r2SCAN run on Rh (Fm-3m), in shear on (001) along [100], other stresses relaxed finished: smallest rhodium–rhodium separation at maximum stress between atoms that were neighbours at zero strain = 2.57 Å, largest separation of initially neighboring rhodium atoms at the highest stress reached = 2.94 Å